CuZn₂GaTe₄ (I4̄2m, tetragonal), (100) biaxial strain, ε = -1.6%; MACE-MPA-0 (machine-learned potential); lowest zone-centre optic mode frequency (negative when imaginary) 53.63 1/cm
SrLaCu₂P₂ (P3̄m1, trigonal); PET-OMAD-S (machine-learned potential); lowest zone-centre optic mode frequency (negative when imaginary) 103.0 1/cm
Zr₄Sn₂CN (P3̄m1, trigonal); PET-OMat-S (machine-learned potential); lowest zone-centre optic mode frequency (negative when imaginary) 66.26 1/cm
LaHgAsO (P4/nmm, tetragonal); DFT-r2SCAN; lowest zone-centre optic mode frequency (negative when imaginary) 27.72 1/cm